DFT results

- Co2AsTe2, sheet, two layers, parallel, Te over Te: HSE06+D3(BJ) (remark: doubtful) electron work function 5.0 eV